Calculated properties

Crystal & Functional & Remark & Adsorption energy from the free atom (negative if bound) [eV] \\
\hline
Cu on Ir(111)-supported pseudomorphic bilayer Pt (one adatom) & PBEsol & the same calculation in r2SCAN+rVV10 missed its lab check on metal adatoms; the added element's arrangement is assumed & -3.486 \\
single Mo adatom on a 1-ML pseudomorphic Ru overlayer on Cu(111) & PBEsol & the same calculation in r2SCAN+rVV10 missed its lab check on metal adatoms; the adatom is partly embedded, or the surface buckles under it; the added element's arrangement is assumed & -7.097 \\
single Ag adatom on H/Ru(0001) (θ_H = 1 ML in fcc hollows) & r2SCAN+rVV10 & this method missed its lab check on metal adatoms & -1.999 \\
a single C adatom on Mo(110) & RPBE & not checked against measurements & -7.511 \\
silicon adatom on graphene & PBEsol & not checked against measurements & -0.829 \\
isolated Mo adatom on the single-layer Co0.75Mo0.25/Co(0001) surface alloy & RPBE & the same calculation in r2SCAN+rVV10 missed its lab check on metal adatoms; the added element's arrangement is assumed & -4.197 \\
single Ir atom adsorbed on Si(111) with a monolayer of H (one atop each top-layer Si atom) & rev-vdW-DF2 & the same calculation in r2SCAN+rVV10 missed its lab check on metal adatoms; it lies within the top layers, so is no ordinary adatom & -5.697 \\
single W adatom on the Ta_0.75In_0.25 top layer of Ta(110) & PBEsol & the same calculation in r2SCAN+rVV10 missed its lab check on metal adatoms; the added element's arrangement is assumed & -6.695 \\
isolated Rh adatom on Rh(111) with 0.25 ML of Bi substituted into the surface layer & PBEsol & the same calculation in r2SCAN+rVV10 missed its lab check on metal adatoms; the added element's arrangement is assumed & -4.738 \\
single Mo adatom on the W_0.75Au_0.25 top layer of W(110) & PBEsol & the same calculation in r2SCAN+rVV10 missed its lab check on metal adatoms; the added element's arrangement is assumed & -6.206 \\
single Co atom adsorbed on TiN(111) with a complete O overlayer at the bulk-continuation N sites & r2SCAN+rVV10 & this method missed its lab check on metal adatoms; an idealized termination & -2.859 \\
isolated Mg adatom on clean Ta-terminated θ-TaN(0001) & r2SCAN+rVV10 & this method missed its lab check on metal adatoms; the program warned about an electronic state; the slab's magnetism may be an artefact & -2.640 \\